Calculated properties

Crystal	Space group	System	Method	Remark	(-/0) CTL above the VBM [eV]	Linear pressure coefficient of ε(0/-1) − E_VBM [meV/GPa]	∂(E_CBM − ε(0/-1))/∂P [meV/GPa]
quartz (silicon(IV) oxide)	P3221	interstitial carbon (C_i), lowest-energy configuration for each charge state	DD-r²SCAN	not checked against measurements	7.34	-76	205